Simulation summary

With r2SCAN meta-GGA, we obtain for an O atom (bonded to 4 Zn; 2.93 Å from the defect) at an O vacancy holding one H (charge -1; as H on metal; the missing O was bonded to 1 In and 2 Zn; nearest metals Zn at 1.9 Å, Zn at 1.9 Å, In at 2.5 Å, Zn at 3.0 Å and Ga at 3.1 Å) in non-crystalline In–Ga–Zn oxide with [In]:[Ga]:[Zn] = 1:1:4 (remark: not checked against measurements; a learned potential made the glass; metals trap two of the electrons, and in HSE06 such forms are almost never as stable as charge +1; includes a lasting rearrangement of the glass; without the cell's charged background, about 0.2 eV higher per unit of positive charge; with the core hole its sign may differ) an initial-state contribution to the O 1s binding energy shift from the average over O atoms in the defect-free film of -0.27 eV and a ΔE$_{B}$(O 1s, initial state) with respect to the same site in the defect-free cell of -0.18 eV.
Calculations on an O atom (neighbours Ga at 1.84 Å (which has 4 O), Zn at 1.99 Å (4 O), Zn at 2.04 Å (4 O); 1.84 Å from the defect) at an O vacancy holding one H (charge +1; as H on metal; the missing O was bonded to 1 In and 2 Zn; nearest metals Zn at 1.8 Å, In at 2.2 Å, Zn at 2.3 Å, In at 2.8 Å and Ga at 3.1 Å) in amorphous InGaZnO4 (cooled at 270 K/ps) with r2SCAN meta-GGA (remark: not checked against measurements; a learned potential made the glass; includes a lasting rearrangement of the glass; without the cell's charged background, about 0.2 eV higher per unit of positive charge; with the core hole its sign may differ) yield an initial-state contribution to the O 1s binding energy shift from the average over O atoms in the defect-free film of 0.14 eV and a ΔE$_{B}$(O 1s, initial state) with respect to the same site in the defect-free cell of 0.65 eV.
Calculations on an O atom (bonded to 1 In and 3 Zn; 3.42 Å from the defect) at an O vacancy (charge +2; the missing O was bonded to 1 Ga and 3 Zn; nearest metals Zn at 1.9 Å, Zn at 2.4 Å, Ga at 2.8 Å, Zn at 3.0 Å and Zn at 3.1 Å) in non-crystalline In–Ga–Zn oxide with [In]:[Ga]:[Zn] = 1:3:6 with r2SCAN meta-GGA (remark: not checked against measurements; a learned potential made the glass; without the cell's charged background, about 0.2 eV higher per unit of positive charge; with the core hole its sign may differ) yield an initial-state contribution to the O 1s binding energy shift from the average over O atoms in the defect-free film of -0.03 eV and a ΔE$_{B}$(O 1s, initial state) with respect to the same site in the defect-free cell of 0.28 eV.
Calculations on an O atom (bonded to 2 In and 1 Ga; 2.68 Å from the defect) at interstitial H (charge -1; as H on metal; nearest metals Zn at 1.6 Å, In at 2.0 Å, In at 2.4 Å, Zn at 2.8 Å and Ga at 3.7 Å) in amorphous In-Ga-Zn oxide (In:Ga:Zn = 2:1:1) with r2SCAN meta-GGA (remark: not checked against measurements; a learned potential made the glass; usually not the lowest form at this charge; includes a lasting rearrangement of the glass; without the cell's charged background, about 0.2 eV higher per unit of positive charge; with the core hole its sign may differ) yield an initial-state contribution to the O 1s binding energy shift from the average over O atoms in the defect-free film of -0.66 eV and a ΔE$_{B}$(O 1s, initial state) with respect to the same site in the defect-free cell of -0.03 eV.
Calculations on an O atom (bonded to 1 In and 2 Ga; 3.62 Å from the defect) at an O vacancy holding one H (charge +1; as H on metal; the missing O was bonded to 1 In and 2 Ga; nearest metals Ga at 1.8 Å, In at 2.0 Å, Ga at 2.7 Å, Ga at 3.0 Å and In at 3.2 Å) in amorphous oxide of In and Ga in the atomic ratio 1:1 with r2SCAN meta-GGA (remark: not checked against measurements; a learned potential made the glass; without the cell's charged background, about 0.2 eV higher per unit of positive charge; with the core hole its sign may differ) yield an initial-state contribution to the O 1s binding energy shift from the average over O atoms in the defect-free film of 0.09 eV and a ΔE$_{B}$(O 1s, initial state) with respect to the same site in the defect-free cell of 0.00 eV.
With r2SCAN meta-GGA, we obtain for an O atom (bonded to 1 Ga and 2 Zn; 3.25 Å from the defect) at an O vacancy (charge +2; the missing O was bonded to 1 Ga and 2 Zn; nearest metals Ga at 1.9 Å, Zn at 2.9 Å, Ga at 2.9 Å, Zn at 3.0 Å and Zn at 3.1 Å) in amorphous oxide of Ga and Zn in the atomic ratio 2:1 (remark: not checked against measurements; a learned potential made the glass; without the cell's charged background, about 0.2 eV higher per unit of positive charge; with the core hole its sign may differ) an initial-state contribution to the O 1s binding energy shift from the average over O atoms in the defect-free film of 0.02 eV and a ΔE$_{B}$(O 1s, initial state) with respect to the same site in the defect-free cell of 0.45 eV.
With r2SCAN meta-GGA, we obtain for an O atom (bonded to 1 In and 3 Zn; 3.74 Å from the defect) at interstitial H (charge -1; as a hydroxyl; nearest metals Zn at 2.5 Å, Zn at 2.5 Å, Zn at 2.6 Å, Zn at 2.6 Å and In at 2.7 Å) in amorphous In-Zn oxide (In:Zn = 1:2) (remark: not checked against measurements; a learned potential made the glass; it may ionize in a larger cell; metals trap two of the electrons, and in HSE06 such forms are almost never as stable as charge +1; without the cell's charged background, about 0.2 eV higher per unit of positive charge; with the core hole its sign may differ) an initial-state contribution to the O 1s binding energy shift from the average over O atoms in the defect-free film of 0.06 eV and a ΔE$_{B}$(O 1s, initial state) with respect to the same site in the defect-free cell of -0.03 eV.
With r2SCAN meta-GGA, we obtain for an O atom (of a hydroxyl; neighbours Ga at 2.07 Å (which has 5 O), In at 2.23 Å (6 O), In at 2.25 Å (5 O); H at 0.978 Å; 0.98 Å from the defect) at interstitial H (charge +1; as a hydroxyl; nearest metals Ga at 2.5 Å, In at 2.7 Å, Zn at 2.7 Å, In at 2.9 Å and Ga at 2.9 Å) in non-crystalline In–Ga–Zn oxide with [In]:[Ga]:[Zn] = 1:2:1 (remark: not checked against measurements; a learned potential made the glass; without the cell's charged background, about 0.2 eV higher per unit of positive charge; with the core hole its sign may differ) an initial-state contribution to the O 1s binding energy shift from the average over O atoms in the defect-free film of 0.63 eV and a ΔE$_{B}$(O 1s, initial state) with respect to the same site in the defect-free cell of 1.06 eV.
With r2SCAN meta-GGA, we obtain for an O atom (bonded to 2 Ga and 1 Zn; to 1 In, 2 Ga and 1 Zn without the defect; 2.36 Å from the defect) at an O vacancy holding two H (charge 0; as two H on metals; the missing O was bonded to 2 In, 1 Ga and 1 Zn; nearest metals In at 1.6 Å, Ga at 1.8 Å, Zn at 2.7 Å, In at 3.3 Å and Ga at 3.8 Å) in non-crystalline In–Ga–Zn oxide with [In]:[Ga]:[Zn] = 1:3:2 (remark: not checked against measurements; a learned potential made the glass; the structure isn't a minimum in HSE06; includes a lasting rearrangement of the glass; with the core hole its sign may differ) an initial-state contribution to the O 1s binding energy shift from the average over O atoms in the defect-free film of 0.26 eV and a ΔE$_{B}$(O 1s, initial state) with respect to the same site in the defect-free cell of -0.37 eV.
Calculations on an O atom (bonded to 3 In and 1 Zn; to 3 In without the defect; 2.57 Å from the defect) at interstitial H (charge -1; as H on metal; nearest metals In at 1.8 Å, In at 2.0 Å, In at 2.9 Å, In at 2.9 Å and In at 3.0 Å) in amorphous In-Zn oxide (In:Zn = 1:1) with r2SCAN meta-GGA (remark: not checked against measurements; a learned potential made the glass; usually not the lowest form at this charge; without the cell's charged background, about 0.2 eV higher per unit of positive charge; with the core hole its sign may differ) yield an initial-state contribution to the O 1s binding energy shift from the average over O atoms in the defect-free film of -0.03 eV and a ΔE$_{B}$(O 1s, initial state) with respect to the same site in the defect-free cell of -0.17 eV.
Calculations on an O atom (neighbours Ga at 1.84 Å (which has 4 O), In at 2.17 Å (6 O), In at 2.22 Å (6 O)) in non-crystalline In–Ga–Zn oxide with [In]:[Ga]:[Zn] = 2:2:1 (quenched sample no. 3, free of defects) with r2SCAN meta-GGA (remark: not checked against measurements; a learned potential made the glass) yield an initial-state contribution to the O 1s binding energy shift from the average over O atoms in the defect-free film of -0.23 eV.
Calculations on an O atom (bonded to 4 In; to 5 In without the defect; 3.59 Å from the defect) at an O vacancy (charge +2; the missing O was bonded to 3 In and 1 Zn; nearest metals Zn at 2.5 Å, In at 2.6 Å, In at 2.7 Å, In at 2.7 Å and In at 3.0 Å) in amorphous oxide of In and Zn in the atomic ratio 5:1 with r2SCAN meta-GGA (remark: not checked against measurements; a learned potential made the glass; without the cell's charged background, about 0.2 eV higher per unit of positive charge; with the core hole its sign may differ) yield an initial-state contribution to the O 1s binding energy shift from the average over O atoms in the defect-free film of 0.03 eV and a ΔE$_{B}$(O 1s, initial state) with respect to the same site in the defect-free cell of 0.02 eV.
Calculations on an O atom (bonded to 1 In and 3 Zn; 2.73 Å from the defect) at interstitial H (charge -1; as H on metal; nearest metals Zn at 1.7 Å, Zn at 1.7 Å, Zn at 2.9 Å, In at 2.9 Å and Zn at 3.1 Å) in amorphous oxide of In and Zn in the atomic ratio 1:3 with r2SCAN meta-GGA (remark: not checked against measurements; a learned potential made the glass; usually not the lowest form at this charge; without the cell's charged background, about 0.2 eV higher per unit of positive charge; with the core hole its sign may differ) yield an initial-state contribution to the O 1s binding energy shift from the average over O atoms in the defect-free film of 0.18 eV and a ΔE$_{B}$(O 1s, initial state) with respect to the same site in the defect-free cell of -0.03 eV.
Calculations on an O atom (bonded to 3 Ga; 3.66 Å from the defect) at interstitial H (charge +1; as a hydroxyl; nearest metals Ga at 2.4 Å, Ga at 2.6 Å, Ga at 2.6 Å, Ga at 3.1 Å and Ga at 3.4 Å) in glassy Ga$_{2}$O$_{3}$ with r2SCAN meta-GGA (remark: not checked against measurements; a learned potential made the glass; includes a lasting rearrangement of the glass; without the cell's charged background, about 0.2 eV higher per unit of positive charge; with the core hole its sign may differ) yield an initial-state contribution to the O 1s binding energy shift from the average over O atoms in the defect-free film of 0.12 eV and a ΔE$_{B}$(O 1s, initial state) with respect to the same site in the defect-free cell of 0.15 eV.
Calculations on an O atom (bonded to 4 In; 3.02 Å from the defect) at an O vacancy (charge +2; the missing O was bonded to 4 In; nearest metals In at 2.3 Å, In at 2.4 Å, In at 2.4 Å, In at 2.8 Å and In at 3.4 Å) in non-crystalline In–Ga–Zn oxide with [In]:[Ga]:[Zn] = 10:1:1 with r2SCAN meta-GGA (remark: not checked against measurements; a learned potential made the glass; without the cell's charged background, about 0.2 eV higher per unit of positive charge; with the core hole its sign may differ) yield an initial-state contribution to the O 1s binding energy shift from the average over O atoms in the defect-free film of 0.51 eV and a ΔE$_{B}$(O 1s, initial state) with respect to the same site in the defect-free cell of 0.32 eV.
With r2SCAN meta-GGA, we obtain for an O atom (bonded to 2 In and 2 Zn; 3.48 Å from the defect) at interstitial H (charge -1; as a hydroxyl; nearest metals In at 2.4 Å, In at 2.6 Å, In at 2.6 Å, Ga at 2.7 Å and In at 3.0 Å) in amorphous In-Ga-Zn oxide (In:Ga:Zn = 5:1:3) (remark: not checked against measurements; a learned potential made the glass; the structure isn't a minimum in HSE06; it may ionize in a larger cell; metals trap two of the electrons, and in HSE06 such forms are almost never as stable as charge +1; without the cell's charged background, about 0.2 eV higher per unit of positive charge; with the core hole its sign may differ) an initial-state contribution to the O 1s binding energy shift from the average over O atoms in the defect-free film of 0.10 eV and a ΔE$_{B}$(O 1s, initial state) with respect to the same site in the defect-free cell of -0.15 eV.
With r2SCAN meta-GGA, we obtain for an O atom (bonded to 3 In; 2.73 Å from the defect) at an O vacancy holding one H (charge -1; as H on metal; the missing O was bonded to 2 In and 2 Zn; nearest metals Ga at 1.6 Å, In at 1.6 Å, Zn at 2.1 Å, Ga at 3.2 Å and Zn at 3.4 Å) in non-crystalline In–Ga–Zn oxide with [In]:[Ga]:[Zn] = 3:1:1 (remark: not checked against measurements; a learned potential made the glass; it may ionize in a larger cell; metals trap two of the electrons, and in HSE06 such forms are almost never as stable as charge +1; without the cell's charged background, about 0.2 eV higher per unit of positive charge; with the core hole its sign may differ) an initial-state contribution to the O 1s binding energy shift from the average over O atoms in the defect-free film of -0.52 eV and a ΔE$_{B}$(O 1s, initial state) with respect to the same site in the defect-free cell of -0.10 eV.
With r2SCAN meta-GGA, we obtain for interstitial H (charge -1) in amorphous oxide of In and Ga in the atomic ratio 2:1 (remark: not checked against measurements; a learned potential made the glass; without the cell's charged background, about 0.2 eV higher per unit of positive charge; with the core hole its sign may differ; some sites include a lasting rearrangement of the glass; most sites probably have a lower form) an O 1s core-level shift ΔE$_{B}$ in the initial-state approximation, averaged over all O within 4 Å of the defect and referenced to those atoms without the defect (mean value for 8 sites) of -0.09 eV, an initial-state O 1s binding energy shift (averaged over O atoms within 4 Å of the defect, relative to the same atoms in the defect-free structure, minimum of 8 sites) of -0.25 eV and an initial-state O 1s ⟨E$_{B}$(with defect) − E$_{B}$(without defect)⟩ over the same O atoms within 4 Å of the defect (maximum of 8 sites) of 0.06 eV.
With r2SCAN meta-GGA, we obtain for an O atom (bonded to 2 In and 2 Ga; 3.32 Å from the defect) at an O vacancy (charge 0; the missing O was bonded to 2 In and 1 Ga; nearest metals Ga at 1.6 Å, In at 1.9 Å, In at 2.4 Å, Ga at 3.0 Å and Ga at 3.4 Å) in amorphous oxide of In and Ga in the atomic ratio 1:2 (remark: not checked against measurements; a learned potential made the glass; with the core hole its sign may differ) an initial-state contribution to the O 1s binding energy shift from the average over O atoms in the defect-free film of 0.34 eV and a ΔE$_{B}$(O 1s, initial state) with respect to the same site in the defect-free cell of 0.10 eV.
With r2SCAN meta-GGA, we obtain for an O atom (bonded to 2 In, 1 Ga and 1 Zn; 3.24 Å from the defect) at an O vacancy holding two H (charge 0; as two H on metals; the missing O was bonded to 2 In and 1 Ga; nearest metals Ga at 1.8 Å, In at 2.1 Å, Zn at 3.0 Å, In at 3.2 Å and Zn at 3.4 Å) in non-crystalline In–Ga–Zn oxide with [In]:[Ga]:[Zn] = 5:1:6 (remark: not checked against measurements; a learned potential made the glass; includes a lasting rearrangement of the glass; with the core hole its sign may differ) an initial-state contribution to the O 1s binding energy shift from the average over O atoms in the defect-free film of -0.17 eV and a ΔE$_{B}$(O 1s, initial state) with respect to the same site in the defect-free cell of -0.72 eV.
Calculations on an O atom (bonded to 3 In and 1 Zn; 3.51 Å from the defect) at interstitial H (charge +1; as a hydroxyl; nearest metals Zn at 2.2 Å, Zn at 2.3 Å, In at 2.7 Å, In at 2.7 Å and In at 2.8 Å) in amorphous In-Ga-Zn oxide (In:Ga:Zn = 4:1:1) with r2SCAN meta-GGA (remark: not checked against measurements; a learned potential made the glass; includes a lasting rearrangement of the glass; without the cell's charged background, about 0.2 eV higher per unit of positive charge; with the core hole its sign may differ) yield an initial-state contribution to the O 1s binding energy shift from the average over O atoms in the defect-free film of 0.09 eV and a ΔE$_{B}$(O 1s, initial state) with respect to the same site in the defect-free cell of 0.19 eV.
With r2SCAN meta-GGA, we obtain for an O atom (bonded to 1 In, 1 Ga and 2 Zn; 3.61 Å from the defect) at interstitial H (charge -1; as a hydroxyl; nearest metals Zn at 2.6 Å, Zn at 2.6 Å, Ga at 2.6 Å, Ga at 2.6 Å and In at 2.9 Å) in non-crystalline In–Ga–Zn oxide with [In]:[Ga]:[Zn] = 1:1:2 (remark: not checked against measurements; a learned potential made the glass; metals trap two of the electrons, and in HSE06 such forms are almost never as stable as charge +1; includes a lasting rearrangement of the glass; without the cell's charged background, about 0.2 eV higher per unit of positive charge; with the core hole its sign may differ) an initial-state contribution to the O 1s binding energy shift from the average over O atoms in the defect-free film of -0.02 eV and a ΔE$_{B}$(O 1s, initial state) with respect to the same site in the defect-free cell of -0.15 eV.
Calculations on an O atom (bonded to 3 Ga; 2.63 Å from the defect) at an O vacancy holding one H (charge +1; as H on metal; the missing O was bonded to 1 In and 2 Ga; nearest metals Ga at 2.0 Å, In at 2.0 Å, Ga at 2.4 Å, Ga at 3.5 Å and Zn at 3.5 Å) in non-crystalline In–Ga–Zn oxide with [In]:[Ga]:[Zn] = 2:3:1 with r2SCAN meta-GGA (remark: not checked against measurements; a learned potential made the glass; without the cell's charged background, about 0.2 eV higher per unit of positive charge; with the core hole its sign may differ) yield an initial-state contribution to the O 1s binding energy shift from the average over O atoms in the defect-free film of -0.46 eV and a ΔE$_{B}$(O 1s, initial state) with respect to the same site in the defect-free cell of 0.26 eV.
With PBEsol on HSE06 geometries, we obtain for the model's only O atom bonded to three Hf in the amorphous SiO2 on the channel's lower face in a stack of HfO$_{2}$/SiO$_{2}$/(001) Si heterostructure (remark: atoms' shifts narrowly missed their lab check; one small model of the interface; includes this model's interface dipole) an initial-state O 1s binding-energy shift (relative to the mean line inside the amorphous SiO2 on the channel's upper face) of 0.01 eV.